Simulation summary

Within PBEsol, C substituting for P (next to 3 Ba and 6 Li) in trigonal LiBaP (space group P31m) (1 out of 9) (remark: doubtful) is found to have a largest spin moment on one atom of 0.482 μB.

Within PBE+D3(BJ), a neutral Se vacancy in WMoS3Se (space group P3m1) (24-atom cell) is found to have a mean outward shift of the defect site's first shell of neighbours of -0.064 Å and a largest shift of a host atom of 0.081 Å.

Within MACE-MPA-0 (machine-learned potential), natrotantite (Na2Ta4O11) is found to have an energy of formation of -2.91 eV per atom.

Within PET-OMat-S+D3(BJ) (machine-learned potential), monoclinic InBiSb6Te12 (space group Pm) is found to have an energy of formation of -0.16 eV per atom.

Within PBE, a (010) slab of orthorhombic TiMoP2 (space group Imm2) (9.9-Å-thick slab) is found to have a surface energy of 2.42 J/m².

Within r2SCAN, Fe substituting for Nb in δ-NbNi3 (1 out of 8) is found to have a density of states within about 0.4 eV of the Fermi level of 0.655 states/eV per atom, a spin polarisation near the Fermi level of -6.01 %, a net spin moment of the cell of 4.368 μB and a largest spin moment on one atom of 3.227 μB.

A sheet of skippenite (Bi2Se2Te) (space group R-3m) (2 layers) was studied in r2SCAN+D3(BJ), where its cleavage energy equals 0.32 J/m².

A (111) thin film of PdAu3 (ca. 9 Å thick, outermost gold exchanged for copper) was studied in PBEsol (remark: doubtful), where its density of states within about 0.2 eV of the Fermi level equals 0.361 states/eV per atom.